compound	system	functional	remark	result
Si(111), with one H on each top Si atom	etch step (*Si)3SiH + HF(g) → (*Si)2SiHF + *SiH (HF breaking the Si-Si back bond), 1.15 nm² cell	transition-state theory on RPBE//r2SCAN+rVV10	r2SCAN+rVV10 missed its lab check on barriers	log10 of the pseudo-first-order rate constant in s⁻¹ per free site, from the gas at 1 Torr and 25 °C -28.8; log10 of the pseudo-first-order rate constant in s⁻¹ per free site, from the gas at 1 Torr and 250 °C -15.0; log10 of the pseudo-first-order rate constant in s⁻¹ per free site, from the gas at 1 Torr and 600 °C -7.6
clean Si(001)-(2×1) with the top three layers replaced by Ge	reaction SiH3CH3(g) → SiH2CH3* + H* (dissociative adsorption) at the two atoms of one dimer (bare Ge and bare Ge), slab model with a 2.36 nm² lateral cell	transition-state theory on r2SCAN+rVV10	this method missed its lab check on barriers	lg(r/s⁻¹) per free surface site, gas → TS, 1 Torr, 400 °C 1.0; lg(r/s⁻¹) per free surface site, gas → TS, 1 Torr, 600 °C 1.4; lg(r/s⁻¹) per free surface site, gas → TS, 1 Torr, 800 °C 1.7; lg(r/s⁻¹) per free surface site, gas → TS, 1 Torr, 1000 °C 2.0; lg(k/s⁻¹), adsorbed state → TS, at 400 °C 8.1; lg(k/s⁻¹), adsorbed state → TS, at 600 °C 9.1